DFT results

At the r2SCAN+rVV10 level, FO2Os [Cc] shows a density ρ of 8.56 g/cm³, an E_hull (compound itself excluded from the hull) of 23 meV atom⁻¹ and a cohesive energy of 5.17 eV atom⁻¹. At the r2SCAN level, Al4CoGe2Sc2 [I4/mmm] shows a density ρ of 4.42 g/cm³, an E_hull (compound itself excluded from the hull) of -45 meV atom⁻¹, a cohesive energy of 4.50 eV atom⁻¹ and a density of states at the Fermi level of 0.22 per eV per atom. When SrCoO3 (perovskite, Pm-3m) is measured, the density is 5.605 g/cm³ (from unit-cell volume). At the r2SCAN+U level, SrCoO3 [Cmcm] shows a density ρ of 4.07 g/cm³. According to PBE, Ba3ClI5 [P2/m] has a density ρ of 2.98 g/cm³, an E_hull (compound itself excluded from the hull) of 26 meV atom⁻¹ and a cohesive energy of 3.46 eV atom⁻¹. At the r2SCAN+D4 level, Cl4H2O2 [P21/c] shows a density ρ of 1.85 g/cm³ and an E_hull (compound itself excluded from the hull) of 136 meV atom⁻¹. According to r2SCAN, LiRhSr2 [Fm-3m] has a density ρ of 4.41 g/cm³, an E_hull (compound itself excluded from the hull) of 107 meV atom⁻¹, a cohesive energy of 2.71 eV atom⁻¹ and a density of states at the Fermi level of 0.19 per eV per atom. Experimentally, InPt3 (Pm-3m) has a density of 18.33 g/cm³ (yixunite). According to PBE, Cu3Au-type InPt3 has a density ρ of 17.51 g/cm³, an E_hull (compound itself excluded from the hull) of -44 meV atom⁻¹, a cohesive energy of 5.09 eV atom⁻¹ and a density of states at the Fermi level of 0.86 per eV per atom. According to r2SCAN+rVV10, Co3Fe2RhSi2 [P-4m2] has a density ρ of 8.07 g/cm³, an E_hull (compound itself excluded from the hull) of 54 meV atom⁻¹, a cohesive energy of 5.47 eV atom⁻¹ and a density of states at the Fermi level of 0.34 per eV per atom. At the r2SCAN level, CoLiPd2 [Fm-3m] shows a density ρ of 8.68 g/cm³, an E_hull (compound itself excluded from the hull) of 70 meV atom⁻¹, a cohesive energy of 3.81 eV atom⁻¹ and a density of states at the Fermi level of 0.43 per eV per atom. According to r2SCAN, Ba3O7Pb2 [I4/mmm] has a density ρ of 7.68 g/cm³, an E_hull (compound itself excluded from the hull) of 6 meV atom⁻¹ and a cohesive energy of 4.72 eV atom⁻¹. According to r2SCAN, CoGa7Np [P4mm] has a density ρ of 8.01 g/cm³, an E_hull (compound itself excluded from the hull) of 96 meV atom⁻¹, a cohesive energy of 3.43 eV atom⁻¹ and a density of states at the Fermi level of 0.42 per eV per atom. According to r2SCAN+rVV10, KS6ScSn2 [C2/m] has a density ρ of 3.13 g/cm³, an E_hull (compound itself excluded from the hull) of 11 meV atom⁻¹ and a cohesive energy of 4.18 eV atom⁻¹.